Simulation summary

Calculations on a Zn atom (bonded to 4 O; 3.51 Å from the defect) at an O vacancy with one H 3.8 Å away (charge -1; as H on metal; the missing O was bonded to 2 Ga and 1 Zn; the metals nearest to the vacant site are Zn at 1.7 Å, Ga at 1.8 Å, Zn at 2.1 Å, Zn at 2.4 Å and Zn at 2.8 Å) in amorphous gallium zinc oxide with an atomic Ga:Zn ratio of 1:2 with LAK on r2SCAN geometries (remark: such values missed their lab check; a learned potential made the glass; metals trap two of the electrons, and in HSE06 such forms are almost never as stable as charge +1) yield a quadrupole coupling C_Q of ⁶⁷Zn of -23.4 MHz.
With LAK on r2SCAN geometries, we obtain for an O atom (bonded to 3 In and 1 Ga; 3.24 Å from the defect) at an O vacancy (charge 0; the missing O was bonded to 2 In and 2 Ga; nearest metals In at 1.7 Å, Ga at 1.7 Å, In at 2.1 Å, Ga at 2.9 Å and Ga at 3.6 Å) in amorphous In-Ga oxide (In:Ga = 2:1) (remark: such values missed their lab check; a learned potential made the glass; includes a lasting rearrangement of the glass) a quadrupole coupling C_Q of ¹⁷O of -2.45 MHz.
Calculations on the dissociation of adsorbed SiH₂I₂ into adsorbed SiHI₂ and H on Cl-covered, Si-terminated tetragonal WSi₂(112) (8.0 Cl nm⁻²) (1.24 nm² cell) with optB88-vdW//rev-vdW-DF2 (remark: the same calculation in rev-vdW-DF2 missed its lab check on clean surfaces' barriers; the surface itself rearranges; the layer rearranges into a lower form than its reference; the layer has a lower arrangement that the search missed; counts from the reactant's rearranged layer; the top may be too high, as its layer is in a higher form than the reactant's; may include a further rebuilding of the surface; no saddle was found on the path) yield an energy of the proposed path's top above the adsorbed reactant of 1.38 eV and an energy of the proposed path's top above the separately adsorbed products of 0.56 eV.
With PBEsol, we obtain for the band of the Si-O stretch of OH bonded to Si (mixed with the motion of the slab's own bonds; Si-O stretch of O bonded to Mo and Si; the higher in wavenumber of 2 such; 4 modes per cell) at the reacting site after the step O-H* + O-MoOCl3* → (O)2MoOCl2* + HCl (earlier: MoOCl4 binds at O-H and loses Cl as HCl) on amorphous SiO2 with 4.1 OH per nm² (1.5 nm² cell) (remark: one small patch, and a learned potential made the glass; another conformer than in r2SCAN+rVV10; the product may have lower forms) a mean length of the stretching bonds of 1.620 Å.
With HSE06, we obtain for the gallium-vacancy pair (Ga_Zn–V_In) in indium gallium zinc oxide InGaZnO₄ (No. 10) (with its cations ordered, on the In site with 6 O neighbours at a mean 2.19 Å, net spin 2 μB at charge +2 and 1 μB at charge +1) (remark: the same atoms are lower as another defect) a transition level above valence band (+2/+1) of 0.60 eV and a transition level below conduction band (+2/+1) of 2.42 eV.
Calculations on a shorted capacitor of wurtzite AlN (0001) between W(110) electrodes (8 cation planes thick, bcc W strained to fit the film, abrupt single-domain model, polarized from bottom to top, with one N vacancy in the layer of cation plane 2 from the bottom, one per 42 Å², neutral cell, planes counted from the interface that the polarization points away from) with r2SCAN+rVV10 (remark: not checked against measurements) yield a mean cation Bader charge in cation plane 7 of 2.39 e and a mean cation Bader charge in cation plane 8 of 2.19 e.
Calculations on an extra Al atom in amorphous Ge2As3Se5 (charge +1, mean over cells' lowest sites) with r2SCAN (remark: this method missed its lab check; a learned potential made the glass; the guest binds to a flaw of the glass in some cells) yield a distance from Al to its nearest atom of 2.38 Å.
Calculations on a platinum atom occupying a gallium lattice site (Pt_Ga) in wurtzite GaN (No. 186) (charge +2, spin 1/2, about Cs symmetry, nucleus: Ga with 4 N at 1.92 to 1.97 Å, 3.29 Å from the atom with the most spin, mean of 2 alike) with HSE06 (remark: rough, as it's sensitive to the k-mesh; the isotropic part lacks core polarization) yield an isotropic ⁶⁹Ga hyperfine coupling a of -14.0 MHz and an axial ⁶⁹Ga hyperfine coupling b (A∥ = a + 2b) of 4.09 MHz.
With TASK, we obtain for a Ga vacancy near the interface between SiO₂ and GaN(1-100) (3.4 Å into the GaN from interface 2, at a site bonded to 4 N) (remark: one site in one model; one charge is only metastable; the defect moves or rebonds away from this site; not converged with the cell's size; the same calculation in HSE06 missed its lab check) a transition level above valence band of GaN (+4/+3) of -0.33 eV.
Calculations on the reaction MoCp2Cl2(g) + 2 chd(g) → Mo(s) + 2 C6H6(g) + 2 CpH(g) + 2 HCl(g) (chd: 1,3-cyclohexadiene) with ωB97M-V with measured sublimation enthalpies (remark: this method missed its lab check) yield a reaction enthalpy at 298 K of -0.03 eV.
With HSE06, we obtain for Sn on Ge's site in Ge4SeS3 (P-1) (an ordered alloy, on the 2i site with 3 S neighbours at a mean 2.44 Å) an only stable charge of 0.00 e.
With RPBE//rev-vdW-DF2, we obtain for the dissociation of adsorbed CH₃CH₂OH to adsorbed CH₃CHOH and H on Rh(111) with 1.9 preadsorbed acetylacetonate ligands per nm² (1.57 nm² cell, acac: acetylacetonate) (remark: not checked against measurements) a reaction energy (each species adsorbed separately) of 0.50 eV.